ZrTi$_4$Rh$_5$ in P4/mmm; DFT (r2SCAN); mean interband ε2 from 800 to 2500 nm 38
LaRhSi$_2$ in R$\bar{3}$m; DFT (r2SCAN); resistivity times mean free path along worst axis 30.4 ×10⁻¹⁶ Ω m²